Calculated properties

Compound & Symmetry & Case & Functional & Remark & Energy of formation [eV] \\
\hline
InSc2MgN & P4/mmm, #123 & In_Sc^{×}, 30-atom cell, from the pure elements & DFT (LDA) & doubtful: it includes the strain energy of another functional's geometry & 2.91 \\